DFT results

Compound  Symmetry  System  Functional  Remark  Result
TlAlSe2  I4/mcm  -  HSE06 hybrid DFT  -  net spin moment 0.0 μB/atom
Pt2NiAl  P4/mmm  -  r2SCAN meta-GGA  -  net spin moment 0.2 μB/atom
ThAlSi2  P-3m1  (0001) surface  r2SCAN meta-GGA  -  energy barrier for dissociating gaseous H2 on the surface (r²SCAN) 0.92 eV; DFT-r2SCAN transition-state energy for bond cleavage in H2 0.92 eV; energy of dissociatively adsorbed H2 with adjacent fragments, using the r²SCAN functional -0.48 eV
hafnium oxysulfide  P2_13  -  r2SCAN+rVV10  -  V/N 15 A^3/atom
LuUO4  P4/mmm  -  r2SCAN meta-GGA  -  particle elongation (Gibbs–Wulff construction) 1.1; equilibrium morphology flatness 1; fractional area of the dominant set of symmetry-equivalent faces on the Wulff polyhedron 76 %; average surface energy of the equilibrium crystal shape 0.84 J m-2; formation energy E_f of 5 nm NPs -3.644 eV atom⁻¹; sphericity of the Wulff shape 0.87
BiCdO2Cl  Cmcm  -  r2SCAN+rVV10  or more  maximum eigenvalue of the hole effective-mass tensor 50 m₀
LuTeBr  Pmmn  -  TASK  -  excess of the minimum direct energy gap over Eg (DFT, TASK functional) 0.19 eV
LaCoBN  P4/nmm  -  r2SCAN meta-GGA  -  net spin moment 0.0 μB/atom
alpha-cesium chloride  -  ion: Cl, by: vacancy, directions: 3  r2SCAN (on a learned potential's structures, which DFT didn't relax again where its forces were small, with any size correction from that potential's own relaxations)  -  migration barrier Em for 3D Cl diffusion by the vacancy mechanism 0.38 eV
SrNiSi2  Cmcm  (130) surface, no spin  r2SCAN meta-GGA  -  γ_surf 1.0 J m-2
potassium hexafluorozirconate  Pmn2_1  -  r2SCAN meta-GGA  -  net spin moment 0.0 μB/atom
0.5 µm of InP, doped to 3e16 cm⁻³  -  -  diode avalanche simulation with ionisation coefficients from HSE06-matched PBE bands and PBE phonons  -  BV 26.4 V